DFT results

1. cadmium platinum oxide (Cd2PtO4) [Pbam, #55]: derived from DFT (r2SCAN) energy gap E_g of the r²SCAN calculation used as input to G₀W₀ 1.01 eV
2. promethium oxide (Pm2O3) [Ia-3, #206]: derived from DFT (r2SCAN) (remark: 4f levels left out) energy gap E_g of the r²SCAN calculation used as input to G₀W₀ 4.22 eV
3. Sr2P2Se6 [P21/c]: derived from DFT (r2SCAN) energy gap E_g of the r²SCAN calculation used as input to G₀W₀ 2.64 eV
4. calcium chromium niobium oxide (Ca2CrNbO6) [P21/c, #14], start: r²SCAN: DFT (r2SCAN) energy gap E_g of the r²SCAN calculation used as input to G₀W₀ 1.99 eV
5. BaSbO3 [Fm-3m, #225]: derived from DFT (r2SCAN) energy gap E_g of the r²SCAN calculation used as input to G₀W₀ 0.97 eV
6. PbSb2O6-type CaSb2O6 [P-31m]: derived from DFT (r2SCAN) energy gap E_g of the r²SCAN calculation used as input to G₀W₀ 3.66 eV
7. Al2SiO5 [Pnnm, #58]: derived from DFT (r2SCAN) energy gap E_g of the r²SCAN calculation used as input to G₀W₀ 5.70 eV
8. cesium terbium copper selenide (CsTb2CuSe4) [Cmcm, #63]: derived from DFT (r2SCAN) (remark: 4f levels left out) energy gap E_g of the r²SCAN calculation used as input to G₀W₀ 1.13 eV